Computed values

Q: What does r2SCAN+rVV10 give for polar Pca2₁ ZrO2 with cation-site Sc and anion-site F fractions of 12.5% and 6.25% respectively (σ = 0, Zr28Sc4O60F4 SQS (one configuration), homogeneous P reversal through Pbcm, O anions traversing the metal planes) (remark: not checked against measurements)?
A: The switching barrier is 114.6 meV per formula unit, the energy of the reversed state relative to the start, with the dopants left in place is -0.1 meV per formula unit and the spontaneous polarization (half the charge switched along c) is 62.5 μC/cm².

Task: estimate the r2SCAN+rVV10 result for magnesium-doped Hf0.5Zr0.5O2 in the polar Pca2_1 phase, Mg on 3.12% of cation sites with compensating V_O on 1.56% of O sites ((111) film, -2% biaxial strain, Zr16Hf15MgO63 SQS cell, homogeneous polarization switching with polar and spacer layers interchanged) (remark: not checked against measurements).
Answer: switching barrier 48.3 meV per formula unit, energy of the reversed state relative to the start, with the dopants left in place 25.3 meV per formula unit, spontaneous polarization (half the charge switched along c) 53.7 μC/cm² and spontaneous polarization (normal to the film) 32.0 μC/cm²

Q: What does HSE06 on r2SCAN+rVV10 geometries give for strontium-doped HfO2 in the polar Pca2_1 phase, Sr on 3.12% of cation sites with compensating V_O on 1.56% of O sites (σ = 0, Hf31SrO63 SQS (one configuration), homogeneous P reversal through Pbcm, O anions traversing the metal planes) (remark: not checked against measurements)?
A: The switching barrier is 190.7 meV per formula unit.

Q: What does LDA give for wurtzite AlN with Ca on 16.7% of the cation sites and Hf on 16.7% of the cation sites (stress-free, one quasi-random Al32Ca8Hf8N48 cell, lowest unconstrained path found for polarization reversal in 48 formula units) (remark: not checked against measurements)?
A: The switching barrier is 41.3 meV per formula unit.

Q: What does HSE06 on r2SCAN+rVV10 geometries give for wurtzite Al0.75Sc0.25N with Y on 16.7% of the cation sites ((0001) film at +3% biaxial strain, one quasi-random Al28Sc12Y8N48 cell, lowest unconstrained path found for polarization reversal in 48 formula units) (remark: not checked against measurements)?
A: The switching barrier is 30.4 meV per formula unit.

Q: What does r2SCAN+rVV10 give for calcium-doped Hf0.5Zr0.5O2 in the polar Pca2_1 phase, Ca on 3.12% of cation sites with compensating V_O on 1.56% of O sites (-1% biaxially strained (001) film, disorder represented by a single Zr16Hf15CaO63 SQS, concerted polarization flip along the tetragonal pathway) (remark: not checked against measurements)?
A: The switching barrier is 50.3 meV per formula unit, the energy of the reversed state relative to the start, with the dopants left in place is 19.4 meV per formula unit and the spontaneous polarization (half the charge switched along c) is 51.7 μC/cm².

Q: What does LDA give for w-Al0.67Sc0.33N:(Be,O) with Be substituting 2.08% of cations and O substituting 2.08% of anions (cell relaxed to zero stress, single Al31Sc16BeN47O SQS, all units switched together via the layered hexagonal phase) (remark: not checked against measurements)?
A: The switching barrier is 50.6 meV per formula unit, the energy of the reversed state relative to the start, with the dopants left in place is 1.4 meV per formula unit and the spontaneous polarization (half the charge switched along c) is 108.0 μC/cm².

Task: estimate the GGA-PBEsol result for polar orthorhombic Hf0.5Zr0.5O2 with Ti substituting for 6.25% of the cations ((001) film, +1% biaxial strain, one Hf15Zr15Ti2O64 SQS, lowest-barrier unconstrained switching path found, 32 f.u.) (remark: not checked against measurements; the path passes a structure below both polar states).
Answer: switching barrier 14.2 meV per formula unit

Q: What does r2SCAN+rVV10 give for polar orthorhombic (Pca21) Hf0.5Zr0.5O2 with Ge on 3.12% of the cation sites (stress-free, one quasi-random Zr16Hf15GeO64 cell, uniform polarization reversal through the tetragonal structure) (remark: not checked against measurements)?
A: The switching barrier is 37.5 meV per formula unit, the energy of the reversed state relative to the start, with the dopants left in place is -0.2 meV per formula unit and the spontaneous polarization (half the charge switched along c) is 49.7 μC/cm².

Q: What does r2SCAN+rVV10 give for wurtzite-structure Ga0.75Sc0.25N with 2.08% of its cation sites occupied by Y (zero stress, one Ga35Sc12YN48 SQS supercell, best unconstrained minimum-energy path found for switching 48 f.u.) (remark: not checked against measurements)?
A: The switching barrier is 93.0 meV per formula unit.

Task: estimate the LDA result for polar orthorhombic (Pca2_1) HfO2, Al on 6.25% of cation sites, compensating O vacancies on 1.56% of O sites, uncompensated O vacancies on 1.56% of O sites (zero stress, one Hf30Al2O62 SQS supercell, best unconstrained minimum-energy path found for switching 32 f.u.) (remark: not checked against measurements; the saddle is unconfirmed; a path that begins at a vacancy wasn't tried).
Answer: switching barrier 61.2 meV per formula unit

Task: estimate the r2SCAN+rVV10 result for wurtzite-structure Al0.75Sc0.25N with 8.33% of its cation sites occupied by Ga ((0001) film, +2% biaxial strain, one Al32Sc12Ga4N48 SQS, lowest-barrier unconstrained switching path found, 48 f.u.) (remark: not checked against measurements).
Answer: switching barrier 61.2 meV per formula unit